Simulation summary

## wurtzite manganese(II) oxide (P6_3mc, No. 186)
HISS results
remark: not the ground state; doubtful
calculated energy band gap: 1.29 eV
lab value: MnO (Fm-3m): band gap 3.7 eV

## Rb2SrSn2Se4 (C2/m, No. 12)
HISS results
calculated energy band gap: 1.31 eV

## ordered Ge0.5Si4.5C (Pmm2, No. 25), ε_[100] = +0.8%, uniaxial
r2SCAN results
remark: without LO-TO splitting
maximum zone-center phonon frequency (no LO-TO splitting): 626 cm^-1

## Ru2AlP (P4/mmm, No. 123)
PBEsol results
electronic density of states near the Fermi level (within about 0.2 eV): 0.163 states/eV per atom
average Fermi velocity: 7.789 10⁵ m/s
Voigt–Reuss–Hill shear modulus: 116.2 GPa
modulus of elasticity (Hill average): 301.8 GPa
c11: 511.6 GPa
c12: 120.9 GPa

## Ba2GaSn (Amm2)
MS-PBEl results
remark: doubtful: it includes the strain energy of another functional's geometry
ΔE_f: -0.58 eV/atom

## BaLa2SnO6 (R3, No. 146)
HSE06 results
calculated direct band gap: 5.068 eV

## LaInS2 (Amm2, No. 38)
PBEsol results
ρ: 5.764 g/cm³
average nearest-neighbour interatomic distance: 2.723 angstrom
lattice constant a: 4.270 angstrom
lattice constant b: 3.954 angstrom
cell parameter along the c axis: 10.85 angstrom
average distance from the S site to its first coordination shell: 2.921 angstrom

## Ti2MoRu (Fm-3m)
LDA results
electronic density of states near the Fermi level (within about 0.2 eV): 0.912 states/eV per atom
average Fermi velocity: 5.022 10⁵ m/s
Voigt–Reuss–Hill shear modulus: 77.90 GPa
modulus of elasticity (Hill average): 209.4 GPa
c11: 372.5 GPa
c12: 149.0 GPa

## Ti2NbAl9 (P-3m1)
r2SCAN results
ΔE_f: -0.38 eV/atom

## HgZn4Se4Te (Imm2, No. 44)
r2SCAN results
volume per atom: 25.1 Å³ per atom

## Ag2Ga2TeSe3 (C2, No. 5)
LDA results
ΔE_f: -0.34 eV/atom

## Ti3IrCuIn3 (P-6, No. 174)
r²SCAN+SOC results
calculated energy band gap: 0.00 eV

## Fe3Pt6MnNi2 (C2/m, No. 12)
HSE06 results
remark: not the ground state
ΔE_f: -0.53 eV/atom

## ordered Cd0.6Zn0.4Te (I-4m2, No. 119)
PBEsol results
electron effective mass m*: 0.07 m0

## BaAgCuSi (R3m)
HISS+SOC results
calculated energy band gap: 0.00 eV

## CoAl2 (I4/mmm, No. 139)
PBEsol results
volume per atom: 12.6 Å³ per atom

## BaPdSi2 (R-3m, No. 166)
PET-OMAD-S (machine-learned potential) results
volume per atom: 21.8 Å³ per atom

## KIrO2 (P6_3/mmc, No. 194)
PBEsol results
K_0: 130 GPa

## CsSnCl3 (cesium tin chloride) (Pnma, No. 62)
PBEsol results
v_t (polycrystal): 1.426 km/s
Debye temperature (elastic): 151.0 K

## Ti2AlRh (P4/mmm, No. 123)
HSE12 results
calculated energy band gap: 0.00 eV

## CaIrN (P42/mmc)
r²SCAN+SOC results
electronic density of states near the Fermi level (within about 0.2 eV): 0.343 states/eV per atom

## GaAl4As4Sb (I-4m2)
PBEsol results
remark: without LO-TO splitting
maximum zone-center phonon frequency (no LO-TO splitting): 373 cm^-1

## NbGe (P63/mmc)
PBEsol results
ΔE_f: -0.12 eV/atom

## TiCo4Al3 (I4/mmm, No. 139)
PBEsol results
ρ: 6.526 g/cm³
average nearest-neighbour interatomic distance: 2.460 angstrom
lattice constant a: 4.029 angstrom
cell parameter along the c axis: 11.43 angstrom
⟨d_NN⟩ (Co site, 12-fold coordination): 2.595 angstrom